Computed values

Q: What does HISS give for a Si dangling bond backed by two O and one Si near the SiO$_2$/Si(110) interface (1.4 Å into the amorphous SiO2 from interface 1, total charge -1, reaction: Si-H → H in one of that atom's back bonds) (remark: one path at one site in one model; the bonds that change differ from those named; the same calculation in HSE06 missed its lab check)?
A: The energy of the transition state relative to the neutral passivated site alone and an electron at the conduction edge of Si is 3.11 eV.